Calculated properties

BEEF-vdW predicts that a Ba2Ag6As5(1 0 1) slab [No. 139] (4.5 Å film) (remark: doubtful: it includes the strain energy of another functional's geometry) has a surface energy γ of 0.53 J/m². DFT-LDA predicts that a 2D sheet of IrNiSe4 [No. 12] (1 layer) (remark: doubtful: it includes the strain energy of another functional's geometry) has an E_form of -0.04 eV per atom. rVV10 predicts that Ti2Sn3S6Se4 [No. 12] has an average interlayer spacing of 5.991 Å. DFT (PBEsol) gives N at the O position (NO) (site 4 of 6) in Al4GeSiO10 [No. 38] (1 in 30) a cell spin magnetic moment of 1 μ_B and a maximum atom-resolved spin moment of 0.603 μ_B. DFT-LDA gives a neutral H interstitial in Sr3Fe2O4Cl2 [I4/mmm] (33-atom cell) a near-Fermi-level density of states (DOS, window half-width ≈ 0.4 eV) of 0.389 states/eV per atom, an electron spin polarization in an energy window around E_F of -77.28 %, a cell spin magnetic moment of 19.26 μ_B and a maximum atom-resolved spin moment of 3.021 μ_B. HSE12s predicts that PdAg5 [No. 65] has a near-Fermi-level density of states (DOS, window half-width ≈ 0.4 eV) of 0.226 states/eV per atom. HSE06 hybrid DFT predicts that the (110) surface of ScNi2Al [Fm-3m] (8.5 Å film) has a near-Fermi-level density of states (DOS, window half-width ≈ 0.2 eV) of 0.452 states/eV per atom. HSE06 hybrid DFT gives RhTaO4 [No. 13] a separation of the closest pair of atoms of 1.924 Å. r2SCAN meta-GGA predicts that Au at the Pd position (AuPd) (14-fold site) in Mg2Pd5P2 [No. 123] (1 in 20) has an energy of substitution of 0.27 eV. DFT (PBEsol) gives neutral Li at an interstitial site (Li(i)) in PbFCl-type CeOCl [No. 129] (24-atom cell, from the pure elements) an E_form of 1.19 eV. r2SCAN meta-GGA predicts that Ga6SbAs5 [P31m] has an a of 7.015 Å and a lattice parameter c of 6.678 Å. rVV10 gives Hf2TiTe9 [No. 2] a Ti–neighbour distance averaged over the 8 closest atoms of 2.981 Å. MACE-MPA-0+D3(BJ) (machine-learned potential) predicts that As at the Se position (AsSe) in LiH2SeI [No. 51] (1 in 8) has an energy of substitution of 1.36 eV. DFT (PBEsol) predicts that BaSrCu2O8 [P1] (remark: doubtful: it relaxed to a cell whose proportions differ from the given one's by over 8%) has a reciprocal of the direction-averaged inverse hole effective mass of 2.617 mₑ and an E_mix (ref. BaCuO4 and SrCuO4, both P-1) of 5.146 meV atom⁻¹. DFT (PBEsol) gives Ni2ZnAl2 [No. 127] a near-Fermi-level density of states (DOS, window half-width ≈ 0.4 eV) of 0.256 states/eV per atom. r2SCAN meta-GGA predicts that a rocksalt ScSe(1 1 0) slab [No. 225] (15.3 Å film) has a near-Fermi-level density of states (DOS, window half-width ≈ 0.2 eV) of 0.669 states/eV per atom. mBEEF gives a NbRu2Fe(1 1 0) slab [No. 123] (6.6 Å film) a theoretical bandgap energy of 0.00 eV. PBEsol+DMFT predicts that NiCu2O4 [No. 70] has a maximum long-time d-shell magnetic moment in the paramagnetic phase of 2.645 μ_B and a largest instantaneous d-electron local moment of 2.737 μ_B. r2SCAN meta-GGA gives In substituting for Pd (4-fold site) in La2Pd3IrSn4 [C222] (1 in 9) an energy of substitution of 1.25 eV. PET-OMat-S (machine-learned potential) predicts that Re at the Mo position (Re(Mo)) in TaVMoRu [No. 99] (1 in 8) has an energy of substitution of -0.36 eV. PET-OMAD-S (machine-learned potential) predicts that LaCu2P2 [P-3m1] has a VRH shear modulus G of 33.84 GPa, a Hill-averaged Young's modulus of 91.15 GPa, a c11 of 161.1 GPa, a c12 of 74.76 GPa, a c13 of 60.26 GPa and a c33 of 179.3 GPa. DFT (PBEsol) predicts that Ca5Ag4Zn [No. 123] has a c33 of 56.59 GPa, a c44 of 22.16 GPa, a ν_VRH of 0.329, a longitudinal acoustic velocity (polycrystalline average) of 3.601 km s⁻¹, a transverse acoustic velocity v_T in polycrystalline form of 1.820 km s⁻¹ and a θ_D from the mean sound velocity of 210.6 K. HLE16 predicts that SrCaMgAsSb [No. 36] has a reciprocal of the direction-averaged inverse hole effective mass of 0.730 mₑ. DFT (PBEsol) gives Pt3Ag2 [No. 166] a c33 of 310.6 GPa, a c44 of 40.93 GPa, a ν_VRH of 0.359, a longitudinal acoustic velocity (polycrystalline average) of 4.199 km s⁻¹, a transverse acoustic velocity v_T in polycrystalline form of 1.969 km s⁻¹ and a θ_D from the mean sound velocity of 264.7 K. MACE-MPA-0 (machine-learned potential) gives a neutral Zn vacancy (VZn) (site 2 of 3) in ordered Hg0.25Zn0.75Te [No. 6] (32-atom cell, from the pure elements) an E_form of 1.62 eV. HSE06 hybrid DFT predicts that Sc6AlN7 [No. 139] has a theoretical largest gap near E_F of 0.998 eV and a theoretical occupied-unoccupied gap of 0.998 eV. DFT-LDA gives a neutral native S interstitial (S(i)) in Sc5PS4 [No. 71] (30-atom cell, from the pure elements) (remark: doubtful: it includes the strain energy of another functional's geometry) an E_form of 1.58 eV. r2SCAN meta-GGA predicts that the (100) surface of YMnFeGe2 [I-4m2] (3.9 Å film) has a ⟨d_NN⟩ of 2.499 Å, a vertical distance between the film's topmost and bottommost nuclei of 2.918 Å and a separation of the closest pair of atoms of 2.345 Å. PBEsol+DMFT predicts that an YNiO3(1 0 0) slab [No. 62] (11.0 Å film) has a maximum long-time d-shell magnetic moment in the paramagnetic phase of 0.882 μ_B and a largest instantaneous d-electron local moment of 1.387 μ_B. r2SCAN+D3(BJ) gives a 2D sheet of La2GeI2 [No. 164] (2 layers) a ⟨d_NN⟩ of 3.172 Å, a vertical height h between the lowest and highest atoms of 18.37 Å and an average interlayer spacing of 10.89 Å. AM05 predicts that Ge at the Ta position (GeTa) in α-Ta2C [No. 164] (1 in 18) has a near-Fermi-level density of states (DOS, window half-width ≈ 0.4 eV) of 0.274 states/eV per atom. MACE-MPA-0+D3(BJ) (machine-learned potential) predicts that Hg2SrZnO4 [No. 10] has an E_mix (ref. HgZnO2 and HgSrO2, both R-3m) of 77.61 meV atom⁻¹.